Simulation summary

orthorhombic Sc2TiN (space group Immm) (on the lattice of Sc2ZrN) was studied in HSE03, where its DOS within ~0.2 eV of E_F equals 0.556 states/eV per atom and its avg. Fermi velocity v_F equals 3.194 10⁵ m/s.